Simulation summary

Formula, Symmetry, Case, Theory, Remark, Result
hydroxyl-terminated bixbyite In2O3(111) (3.4 bridging OH nm⁻²) with an additional 4.5 HCl nm⁻² adsorbed, -, 1.78 nm² cell, r2SCAN+rVV10, "a rebuilt layer, which a real surface needn't reach", "mean net atomic charge (Bader) before modification, surface In that gains 1 added Cl neighbors 1.93 e; Q_Bader (mean, after modification) of surface In bonded to 1 added Cl 1.94 e; starting mean length of the surviving In–O back bonds at surface In to which 1 added Cl will be bonded 2.184 Å; average backbond length to O after the modification for surface In bound to 1 of the added Cl (intact backbonds only) 2.185 Å"
B interstitial solute at the Sigma 5 (210) symmetric tilt grain boundary with tilt axis [001] in CsCl-type NiAl, -, one solute atom per 0.73 nm², PBEsol, not checked against measurements, "E_seg,min (bulk interstitial reference in NiAl, negative = bound) -3.13 eV"
H3PO4-assisted hydrolysis of the Si–N bond in the silicon nitride cluster model Si(NH2)3-NHSi(OH)3 in aqueous solution, -, "3 further explicit waters, etchant at 1 mol/L, associative path", ωB97M-V/SMD//B3LYP-D4, this method missed its lab check, ΔG of the product complex vs. separated reactants (25 °C) -102.6 kJ/mol
"amorphous mixed oxide of indium, gallium and zinc in the atomic proportions 5:1:3", -, "In atom (bonded to 4 O and 1 H; to 6 O without the defect; 1.74 Å from the defect) at interstitial H (charge -1; as H on metal; nearest metals Zn at 1.7 Å, In at 1.7 Å, Zn at 2.5 Å, In at 3.1 Å and In at 3.3 Å)", HSE06 on r2SCAN geometries, "such values missed their lab check, which had only other elements; a learned potential made the glass; usually not the lowest form at this charge; the sign means little, as η is near 1", quadrupole coupling constant C_Q of ¹¹⁵In 325 MHz
elementary step CH3CH2OH* + F* → CH3CH2O* + HF* on W(110), -, -, harmonic transition-state theory on RPBE//rev-vdW-DF2, -, "lg(k_rev/s⁻¹) at 300 °C, site-normalised, unit coverages 10.3"
Ru, P6_3/mmc, "surface step with line direction [0001] on the (10-10) plane, unreconstructed, terrace ending in a close pair of planes, one layer high, from the vicinal (3-1-20) surface with terraces 6.7 Å wide, lowest-energy edge termination in PBEsol, whose least coordinated atom is Ru with 7 neighbours", LDA on rescaled PBEsol geometries, such dipoles came out smaller than the few measured ones, step dipole per period along the edge (positive values lower the work function) 0.236 D
W on an outer site of N in free-standing monolayer WSi2N4, -, -, r2SCAN+rVV10 with spin–orbit coupling, such values missed their lab check, (0/-1) defect level above the top of the valence band 1.44 eV; (0/-1) defect level below the bottom of the conduction band 0.79 eV; ε(0/-1) vs. vacuum -3.78 eV
bare Cu(111), -, "reaction HfCp(NMe2)3 → Hf(C5H5)(NMe2)2* + NMe2* (HfCp(NMe2)3 = (cyclopentadienyl)tris(dimethylamido)hafnium) at a full inhibitor layer of 1,2,4-triazole (bound by triazole → C2H2N3* + ½ H2; 5.4 per nm²), 1.48 nm² cell, gas at 10 Pa", transition-state theory on rev-vdW-DF2//r2SCAN+rVV10, "not checked against measurements; a lower path may exist; an unconfirmed saddle; the inhibitors move aside, over an unknown barrier; with estimated vibrations", log10 of the rate constant from the adsorbed state in s⁻¹ at 250 °C -14.9